Crystal, System, Method, Remark, Result
the aqueous cleavage of the Si-O bond of Si(OSiH3)2(SiH3)-OSiH3 (a cluster model of silicon's native oxide) by HF2⁻, "3 further explicit waters, etchant at 1 mol/L, associative path", PBE0-D3(BJ)/SMD//B3LYP-D4, this method missed its lab check; the change with temperature is unreliable, log10 of the per-bond transition state theory rate in s⁻¹ at 80 °C in 1 M etchant 2.1
reaction cyclo[CH2CH2CH2CH2CH2]* → cyclo[CH2CH2CH2CH2CH]* + H* on Si-terminated TiSi(210) (axes b < c < a), -, rev-vdW-DF2, not checked against measurements, reaction energy with each species adsorbed separately 0.39 eV
amorphous In2O3, "In atom (bonded to 5 O at 2.09 to 2.28 Å), quenched sample no. 1, free of defects", HSE06 on r2SCAN geometries, "such values missed their lab check, which had only other elements; a learned potential made the glass", C_Q(¹¹⁵In) 283 MHz
gaseous HfCl2(NH2), name: amidodichlorohafnium, binary-encounter-Bethe (BEB) theory on Hartree-Fock orbitals with an ωB97M-V threshold, not checked against measurements; Hartree-Fock's electronic state may differ from DFT's, total EI cross section (8 eV) 0.112 Å²; total EI cross section (10 eV) 0.437 Å²; total EI cross section (12 eV) 0.756 Å²; total EI cross section (15 eV) 2.28 Å²; total EI cross section (20 eV) 5.44 Å²; total EI cross section (30 eV) 9.37 Å²
amorphous In-Ga oxide (In:Ga = 1:1), "O atom (bonded to 2 In and 1 Ga at 1.95 to 2.14 Å), defect-free, quenched sample 1", HSE06 on r2SCAN geometries, such values missed their lab check; a learned potential made the glass, ¹⁷O quadrupolar coupling constant C_Q 4.26 MHz
amorphous InGaZnO_x (In/Ga/Zn molar ratio 2/3/1), "O atom (bonded to 3 Ga; 2.83 Å from the defect) at an O vacancy holding one H (charge -1; as H on metal; the missing O was bonded to 1 In, 2 Ga and 1 Zn; nearest metals Zn at 1.5 Å, Ga at 1.8 Å, Ga at 2.1 Å, Zn at 2.6 Å and In at 3.6 Å)", r2SCAN, "not checked against measurements; a learned potential made the glass; metals trap two of the electrons, and in HSE06 such forms are almost never as stable as charge +1; without the cell's charged background, about 0.2 eV higher per unit of positive charge; with the core hole its sign may differ", initial-state O 1s binding energy relative to the average for oxygen in the defect-free film 0.49 eV; initial-state O 1s core-level shift (CLS) from the same atom's binding energy in the pristine structure 0.28 eV
single Ru adatom on Cu(100) with Ag in a quarter of its top layer, -, RPBE, "not checked against measurements; the adatom is metastable, as it's lower once it enters or rearranges the surface; the added element's arrangement is assumed", lowest hopping diffusion barrier 0.633 eV; adatom–substrate atom exchange barrier 0.230 eV
SiHN(CH3)2(ads) → N(CH3)2(ads) + SiH(ads) on Si-terminated t-WSi2(112), -, harmonic transition-state theory on r2SCAN+rVV10//rev-vdW-DF2, the same calculation in rev-vdW-DF2 missed its lab check on barriers, log10 of the reverse reaction rate per site in s⁻¹ at unit coverages and 300 °C 10.8